{"compound": "cubic zirconium nitride(110) surface", "system": "9.7 Å film", "method": "PBE", "WF [eV]": 2.81, "lab value": "ZrN (Fm-3m): work function 3.9 eV"}
{"compound": "cubic magnesium silicide", "system": "substitutional Cu on the Mg site (Cu_{Mg}), 1 in 32", "method": "LDA", "remark": "doubtful: it includes the strain energy of another functional's geometry", "substitution energy E_sub [eV]": 1.03}
{"compound": "NiPtCoRu", "space_group": "#99", "method": "PBEsol", "E_form [eV/atom]": 0.03}
{"compound": "WGeSi", "space_group": "#65", "method": "PBE", "unit-cell edge length a [Å]": 4.653, "lattice parameter b [Å]": 8.074, "lattice constant c [Å]": 4.651, "density ρ [g cm⁻³]": 10.82, "mean nearest-neighbour (NN) spacing [Å]": 2.651, "smallest interatomic separation [Å]": 2.604}